Computed values

non-crystalline In-Zn oxide of metal composition In:Zn = 1:2, O atom (bonded to 3 Zn at 1.87 to 1.91 Å), melt-quench model no. 6, without defects; r2SCAN with semicore states (remark: such values missed their lab check; a learned potential made the glass); ¹⁷O NMR quadrupolar coupling parameter C_Q 4.94 MHz
non-crystalline In-Ga oxide of metal composition In:Ga = 1:2, O atom (bonded to 2 In and 1 Ga; 2.83 Å from the defect) at an O vacancy (charge 0; the missing O was bonded to 3 Ga; nearest metals Ga at 1.5 Å, Ga at 1.6 Å, Ga at 2.6 Å, In at 3.1 Å and Ga at 3.4 Å); r2SCAN (remark: such values missed their lab check; a learned potential made the glass); ¹⁷O NMR quadrupolar coupling parameter C_Q 5.52 MHz; quadrupole asymmetry parameter η 0.34
non-crystalline In-Ga oxide of metal composition In:Ga = 2:1, O atom (bonded to 2 In and 2 Ga; 3.37 Å from the defect) at an O vacancy (charge 0; the missing O was bonded to 2 In and 1 Ga; nearest metals Ga at 1.5 Å, In at 1.9 Å, In at 2.4 Å, In at 3.2 Å and Ga at 3.3 Å); r2SCAN (remark: such values missed their lab check; a learned potential made the glass); ¹⁷O NMR quadrupolar coupling parameter C_Q 2.30 MHz; quadrupole asymmetry parameter η 0.81
non-crystalline Ga-Zn oxide of metal composition Ga:Zn = 2:1, O atom (bonded to 3 Ga; 2.99 Å from the defect) at an O vacancy (charge 0; the missing O was bonded to 2 Ga and 1 Zn; nearest metals Ga at 1.4 Å, Ga at 1.7 Å, Zn at 2.1 Å, Ga at 3.5 Å and Ga at 3.8 Å); HSE06 on r2SCAN geometries (remark: such values missed their lab check; a learned potential made the glass); ¹⁷O NMR quadrupolar coupling parameter C_Q 4.88 MHz
non-crystalline In-Zn oxide of metal composition In:Zn = 1:1, O atom (bonded to 1 In and 3 Zn; 3.11 Å from the defect) at an O vacancy holding one H (charge +1; as H on metal; the missing O was bonded to 1 In and 3 Zn; nearest metals Zn at 2.0 Å, In at 2.2 Å, Zn at 2.3 Å, In at 3.0 Å and Zn at 3.1 Å); HSE06 on r2SCAN geometries (remark: such values missed their lab check; a learned potential made the glass; includes a lasting rearrangement of the glass); ¹⁷O NMR quadrupolar coupling parameter C_Q 2.90 MHz
amorphous In-Ga-Zn oxide (In:Ga:Zn = 2:1:1), O atom (bonded to 1 In, 1 Ga and 1 Zn; 1.80 Å from the defect) at interstitial H (charge +1; as a hydroxyl; nearest metals Zn at 2.5 Å, In at 2.5 Å, Ga at 2.7 Å, In at 2.7 Å and In at 2.9 Å); LAK on r2SCAN geometries (remark: such values missed their lab check; a learned potential made the glass; includes a lasting rearrangement of the glass); ¹⁷O NMR quadrupolar coupling parameter C_Q 4.37 MHz
non-crystalline In-Zn oxide of metal composition In:Zn = 2:1, O atom (bonded to 4 In; 3.84 Å from the defect) at an O vacancy holding two H (charge +2; as one H on metal and a hydroxyl; the missing O was bonded to 3 In and 1 Zn; nearest metals In at 2.1 Å, In at 2.1 Å, In at 2.6 Å, Zn at 2.9 Å and In at 3.2 Å); HSE06 on r2SCAN geometries (remark: such values missed their lab check; a learned potential made the glass; the sign means little, as η is near 1); ¹⁷O NMR quadrupolar coupling parameter C_Q -1.96 MHz
non-crystalline In-Zn oxide of metal composition In:Zn = 1:5, O atom (bonded to 2 In and 2 Zn at 1.96 to 2.23 Å), melt-quench model no. 5, without defects; LAK on r2SCAN geometries (remark: such values missed their lab check; a learned potential made the glass); ¹⁷O NMR quadrupolar coupling parameter C_Q 3.93 MHz
amorphous In-Ga oxide (In:Ga = 1:1), O atom (bonded to 1 In and 2 Ga at 1.83 to 2.24 Å) (the lower in coupling of 2 such), defect-free, quenched sample 7; LAK on r2SCAN geometries (remark: such values missed their lab check; a learned potential made the glass); ¹⁷O NMR quadrupolar coupling parameter C_Q 3.50 MHz
In-Ga-Zn oxide (amorphous, 1:2:1 metal atomic ratio), O atom (bonded to 3 In and 1 Zn; to 3 In without the defect; 3.24 Å from the defect) at an O vacancy (charge 0; the missing O was bonded to 1 In and 2 Ga; nearest metals Ga at 1.6 Å, Ga at 1.6 Å, In at 2.9 Å, Ga at 3.1 Å and Zn at 3.1 Å); HSE06 on r2SCAN geometries (remark: such values missed their lab check; a learned potential made the glass; the sign means little, as η is near 1); ¹⁷O NMR quadrupolar coupling parameter C_Q -3.29 MHz
amorphous Ga-Zn oxide (Ga:Zn = 1:2), O atom (bonded to 2 Ga and 1 Zn; 3.54 Å from the defect) at interstitial H (charge -1; as H on metal; nearest metals Zn at 1.7 Å, Zn at 1.7 Å, Zn at 2.6 Å, Ga at 2.7 Å and Zn at 2.7 Å); LAK on r2SCAN geometries (remark: such values missed their lab check; a learned potential made the glass; usually not the lowest form at this charge); ¹⁷O NMR quadrupolar coupling parameter C_Q 4.39 MHz
non-crystalline In-Zn oxide of metal composition In:Zn = 5:1, O atom (bonded to 4 In at 2.12 to 2.62 Å), melt-quench model no. 3, without defects; r2SCAN with semicore states (remark: such values missed their lab check; a learned potential made the glass); ¹⁷O NMR quadrupolar coupling parameter C_Q 3.72 MHz
non-crystalline Ga-Zn oxide of metal composition Ga:Zn = 1:1, O atom (of a hydroxyl; neighbours Zn at 1.92 Å (which has 4 O), Zn at 2.11 Å (4 O), Zn at 2.21 Å (4 O); H at 0.976 Å; 0.98 Å from the defect) at interstitial H (charge +1; as a hydroxyl; nearest metals Zn at 2.4 Å, Zn at 2.4 Å, Zn at 2.4 Å, Zn at 2.7 Å and Ga at 2.7 Å); HSE06 on r2SCAN geometries (remark: such values missed their lab check; a learned potential made the glass); ¹⁷O NMR quadrupolar coupling parameter C_Q -6.06 MHz; quadrupole asymmetry parameter η 0.77
In-Ga-Zn oxide (amorphous, 3:2:1 metal atomic ratio), O atom (bonded to 3 In and 1 Zn; 3.24 Å from the defect) at interstitial H (charge -1; as a hydroxyl; nearest metals Ga at 2.4 Å, Ga at 2.5 Å, Zn at 2.5 Å, In at 2.7 Å and In at 2.7 Å); HSE06 on r2SCAN geometries (remark: such values missed their lab check; a learned potential made the glass; it may ionize in a larger cell; metals trap two of the electrons, and in HSE06 such forms are almost never as stable as charge +1); ¹⁷O NMR quadrupolar coupling parameter C_Q 2.31 MHz
In-Ga-Zn oxide (amorphous, 1:4:1 metal atomic ratio), O atom (bonded to 2 Ga and 1 Zn; to 2 Ga and 2 Zn without the defect; 1.90 Å from the defect) at an O vacancy holding two H (charge +2; as one H on metal and a hydroxyl; the missing O was bonded to 1 In, 1 Ga and 1 Zn; nearest metals Ga at 2.1 Å, Zn at 2.2 Å, In at 2.7 Å, Ga at 2.8 Å and Zn at 3.1 Å); r2SCAN (remark: such values missed their lab check; a learned potential made the glass); ¹⁷O NMR quadrupolar coupling parameter C_Q 4.58 MHz; quadrupole asymmetry parameter η 0.05
amorphous In-Ga-Zn oxide (In:Ga:Zn = 2:1:2), O atom (bonded to 2 In and 1 Zn; to 3 In and 1 Zn without the defect; 1.78 Å from the defect) at interstitial H (charge +1; as a hydroxyl; nearest metals Zn at 2.5 Å, In at 2.7 Å, Zn at 2.7 Å, In at 2.8 Å and In at 3.5 Å); LAK on r2SCAN geometries (remark: such values missed their lab check; a learned potential made the glass; includes a lasting rearrangement of the glass); ¹⁷O NMR quadrupolar coupling parameter C_Q -3.12 MHz
non-crystalline In-Ga oxide of metal composition In:Ga = 3:1, O atom (bonded to 1 In and 2 Ga at 1.85 to 2.26 Å), melt-quench model no. 7, without defects; LAK on r2SCAN geometries (remark: such values missed their lab check; a learned potential made the glass); ¹⁷O NMR quadrupolar coupling parameter C_Q 3.52 MHz
In-Ga-Zn oxide (amorphous, 3:1:1 metal atomic ratio), O atom (bonded to 1 In, 1 Ga and 1 Zn; 3.79 Å from the defect) at an O vacancy with one H 2.8 Å away (charge -1; as H on metal; the missing O was bonded to 3 In; the metals nearest to the vacant site are In at 1.6 Å, In at 1.8 Å, In at 2.3 Å, In at 3.2 Å and Ga at 3.6 Å); r2SCAN (remark: such values missed their lab check; a learned potential made the glass; it may ionize in a larger cell; metals trap two of the electrons, and in HSE06 such forms are almost never as stable as charge +1); ¹⁷O NMR quadrupolar coupling parameter C_Q 4.21 MHz; quadrupole asymmetry parameter η 0.66
amorphous Ga-Zn oxide (Ga:Zn = 1:5), O atom (bonded to 1 Ga and 3 Zn; to 1 Ga and 2 Zn without the defect; 3.61 Å from the defect) at interstitial H (charge -1; as a hydroxyl; nearest metals Zn at 2.4 Å, Zn at 2.5 Å, Zn at 2.5 Å, Zn at 2.6 Å and Ga at 2.8 Å); LAK on r2SCAN geometries (remark: such values missed their lab check; a learned potential made the glass; metals trap two of the electrons, and in HSE06 such forms are almost never as stable as charge +1; includes a lasting rearrangement of the glass; the sign means little, as η is near 1); ¹⁷O NMR quadrupolar coupling parameter C_Q 2.76 MHz
InGaZnO4 (amorphous, quench rate = 3 K/ps), O atom (bonded to 1 Ga and 2 Zn at 1.81 to 2.04 Å), melt-quench model no. 6, without defects; r2SCAN with semicore states (remark: such values missed their lab check; a learned potential made the glass); ¹⁷O NMR quadrupolar coupling parameter C_Q -5.80 MHz
In-Ga-Zn oxide (amorphous, 2:3:1 metal atomic ratio), O atom (bonded to 1 In, 1 Ga and 1 Zn; 3.21 Å from the defect) at interstitial H (charge +1; as a hydroxyl; nearest metals Ga at 2.6 Å, In at 2.7 Å, In at 2.7 Å, Zn at 3.2 Å and Ga at 3.2 Å); r2SCAN (remark: such values missed their lab check; a learned potential made the glass; includes a lasting rearrangement of the glass; the sign means little, as η is near 1); ¹⁷O NMR quadrupolar coupling parameter C_Q -2.28 MHz; quadrupole asymmetry parameter η 0.90
amorphous Ga2O3 (a-Ga2O3), O atom (bonded to 3 Ga; 3.43 Å from the defect) at interstitial H (charge -1; as H on metal; nearest metals Ga at 1.5 Å, Ga at 2.5 Å, Ga at 2.8 Å, Ga at 3.2 Å and Ga at 3.4 Å); r2SCAN (remark: such values missed their lab check; a learned potential made the glass; usually not the lowest form at this charge); ¹⁷O NMR quadrupolar coupling parameter C_Q 5.37 MHz; quadrupole asymmetry parameter η 0.12
In-Ga-Zn oxide (amorphous, 4:1:1 metal atomic ratio), O atom (bonded to 4 In; 2.74 Å from the defect) at interstitial H (charge -1; as H on metal; nearest metals Zn at 1.7 Å, In at 1.9 Å, In at 3.1 Å, Zn at 3.2 Å and In at 3.2 Å); HSE06 on r2SCAN geometries (remark: such values missed their lab check; a learned potential made the glass; usually not the lowest form at this charge; the sign means little, as η is near 1); ¹⁷O NMR quadrupolar coupling parameter C_Q -2.22 MHz
In-Ga-Zn oxide (amorphous, 5:1:6 metal atomic ratio), O atom (bonded to 3 In; 3.77 Å from the defect) at interstitial H (charge +1; as a hydroxyl; nearest metals Ga at 2.4 Å, In at 2.6 Å, Zn at 2.9 Å, In at 3.1 Å and In at 3.2 Å); LAK on r2SCAN geometries (remark: such values missed their lab check; a learned potential made the glass); ¹⁷O NMR quadrupolar coupling parameter C_Q 4.87 MHz